DFT results

r2SCAN gives BaPbSiO3(SeO3) (space group P1, #1) a net spin moment of 0.00 μ_B/atom.
r2SCAN+rVV10 gives LiBa2O2Br (space group P3m1, #156) a net spin moment of 0.00 μ_B/atom.
r2SCAN predicts that Na2MgMnSe4 (space group C2/m) has a net spin moment of 0.38 μ_B/atom.
r2SCAN predicts that the Rb-Ag-Au compound Rb4AgAu3 (space group Im-3m, #229) has a net spin moment of 0.00 μ_B/atom.
r2SCAN+U predicts that Rb2Mn5O9 (space group P-3m1) has a net spin moment of 0.00 μ_B/atom.
r2SCAN predicts that Ca2FeO3Br (space group P4/nmm, #129) has a net spin moment of 0.00 μ_B/atom.
r2SCAN+rVV10 gives Sm2ZrN2S2 (space group R-3m, #166) (remark: 4f moments left out) a net spin moment of 0.00 μ_B/atom.
r2SCAN gives K2PdAs2 (space group Cmcm) a net spin moment of 0.11 μ_B/atom.
PBE predicts that rubidium nickel palladium fluoride (Rb2NiPdF6) (space group Fm-3m, #225) has a net spin moment of 0.00 μ_B/atom.
r2SCAN predicts that Sc2Hf2ZrPt5 (space group P4/mmm) has a net spin moment of 0.00 μ_B/atom.
HSE06+D3 predicts that P2Se2S (space group Cmc21, #36) has a net spin moment of 0.00 μ_B/atom.
r2SCAN predicts that molybdenum boride (Mo3B4) (space group Immm, #71) has a net spin moment of 0.00 μ_B/atom.
r2SCAN+U predicts that LaFeO3 (space group R-3) has a net spin moment of 0.00 μ_B/atom. In experiments on LaFeO3 (orthorhombic perovskite, Pnma), the saturation moment per atom is 0.0088 μB (single crystal, in a saturating field, weak ferromagnetic moment of canted antiferromagnet, bulk).
r2SCAN predicts that silver(I) iodate (AgIO3) (space group Pnma, #62) has a net spin moment of 0.00 μ_B/atom.
r2SCAN+rVV10 gives silver gold selenide (AgAuSe3) (space group C2/c, #15) a net spin moment of 0.00 μ_B/atom.
HSEsol gives rubidium platinum selenide (RbPt2Se3) (space group R-3m, #166) a net spin moment of 0.00 μ_B/atom.
r2SCAN+U gives barium zirconium molybdenum oxide (Ba2ZrMoO6) (space group P42/mmc, #131) a net spin moment of 0.00 μ_B/atom.
PBE predicts that scandium monogermanide (ScGe) (space group Pnma, #62) has a net spin moment of 0.00 μ_B/atom.
r2SCAN predicts that K2Ba4W2O11 (space group P1) has a net spin moment of 0.00 μ_B/atom.
r2SCAN+rVV10 predicts that Cs4SnSeCl4 (space group C2/m, #12) has a net spin moment of 0.00 μ_B/atom.
r2SCAN gives potassium diiodoaurate(I) (KAuI2) (space group I4/mcm, #140) a net spin moment of 0.00 μ_B/atom.
r2SCAN+rVV10 predicts that ZrCI (space group C2/m, #12) has a net spin moment of 0.00 μ_B/atom.
r2SCAN+rVV10 gives chalcopyrite copper aluminum selenide a net spin moment of 0.00 μ_B/atom.
r2SCAN predicts that the Sc-Mn-Fe-Ir compound ScMn3FeIr5 (space group I41md, #109) has a net spin moment of 0.04 μ_B/atom.